Within DD-RSH-CAM, Mn on the Sb site in rhombohedral antimony(III) telluride (space group R$\bar{3}$m, No. 166) (remark: this charge state isn't settled) is found to have a nearest-neighbor Mn-Te distance (charge state -1) of 2.94 angstrom and an off-center distance of the Mn dopant, charge state -1 of 0.13 angstrom.